Calculated properties

When an In dopant on a Sn site (6-fold site) in Sn3N4 in I41/amd, tetragonal (1 out of 12) is calculated with B3LYP (remark: doubtful: a missing or small moment may come from starting with too little spin, or none), the net spin magnetic moment per cell is 0.002 μ_B and the maximum spin magnetic moment on a single atom is 0.001 μ_B.
We ran PBE+D3(BJ) on a B dopant on a Si site (site 2 of 2) in ordered Ge0.5Si2.5N4 in I-4, tetragonal (1 out of 10) and found that its net spin magnetic moment per cell is 0.993 μ_B and its maximum spin magnetic moment on a single atom is 0.037 μ_B.
We ran WC on a neutral Bi vacancy in Al2BiScO6 in R3, rhombohedral (40 atoms per supercell) (remark: doubtful) and found that its net spin magnetic moment per cell is 0.164 μ_B and its maximum spin magnetic moment on a single atom is 0.007 μ_B.
We ran r2SCAN on a neutral B vacancy (site 2 of 2) in BN in P-6m2, hexagonal (48 atoms per supercell) and found that its net spin magnetic moment per cell is 3 μ_B and its maximum spin magnetic moment on a single atom is 0.446 μ_B.
We ran PBEsol on a neutral Mg vacancy (site 3 of 3) in SnMg4Si3N8 in P-4, tetragonal (32 atoms per supercell) and found that its net spin magnetic moment per cell is 2 μ_B and its maximum spin magnetic moment on a single atom is 0.301 μ_B.
We ran revPBE on N substituting for O (site 3 of 3) in BaSrTi2O6 in Amm2 (16.7% N) and found that its net spin magnetic moment per cell is 1 μ_B and its maximum spin magnetic moment on a single atom is 0.811 μ_B.
We ran PBE on a K dopant on a Ba site (site 1 of 3) in SrBa5O6 in C2/m, monoclinic (1 out of 10) (remark: doubtful: the moment doesn't fit the electron count, so bands are partly filled on this k-mesh) and found that its net spin magnetic moment per cell is 0.693 μ_B and its maximum spin magnetic moment on a single atom is 0.103 μ_B.
When a neutral O interstitial in ordered Zr0.5Ti0.5O2 in Pmma, orthorhombic (48 atoms per supercell) is calculated with LDA+U, the net spin magnetic moment per cell is 2 μ_B and the maximum spin magnetic moment on a single atom is 1.031 μ_B.